Within harmonic transition-state theory on optB88-vdW//rev-vdW-DF2, the step HI* + F* → HF* + I* on Ru(0001) with a preadsorbed F coverage of 11.8 nm⁻² (surface cell area 1.02 nm²) (remark: the same calculation in rev-vdW-DF2 missed its lab check on clean surfaces' barriers; the barrier may be far too high, as the top wasn't joined to the reactant; a lower path, on which other bonds change too, may exist; no saddle, as the path falls straight to the products) is found to have a log10 of the forward reaction rate per site in s⁻¹ at unit coverages and 200 °C of 8.6, a log10 of the forward reaction rate per site in s⁻¹ at unit coverages and 300 °C of 9.2 and a log10 of the forward reaction rate per site in s⁻¹ at unit coverages and 400 °C of 9.7.